hybrid DFT (HSE06) predicts that ZrC2 [#191] (constrained to the ZrB2 lattice) has a computed band gap E_g of 0.00 eV.
PBEsol+DMFT predicts that CuRuCo4Ni4 [#10] has a computed band gap E_g of 0.00 eV.
HSE12 gives SiO2 [#61] a computed band gap E_g of 8.62 eV. In experiments on SiO2 (quartz, P3121), the band gap is 9.0 eV (approximate).
HSE12s predicts that CuAs3O8 [#12] (remark: doubtful: it relaxed to a cell whose proportions differ from the given one's by over 8%) has a computed band gap E_g of 2.17 eV.